According to PET-OMAD-S (machine-learned potential), Al₂In₂ScYN₆ in C2 has a volume per atom of 11.3 A^3/atom. At the PET-OMat-S (machine-learned potential) level, SnGe₃Se₂Te₂ in Cm shows a lowest optical phonon frequency at Γ (imaginary shown as negative) of 48.88 cm-1. According to revPBE, Ta2Co in I4/mcm has a near-Fermi-level density of states (DOS, window half-width ≈ 0.2 eV) of 0.881 states/eV per atom. According to DFT-PBE, Au₃AgCs₄O₄ in Fmm2 (remark: doubtful: it includes the strain energy of another functional's geometry) has an E_f of -0.84 eV/atom.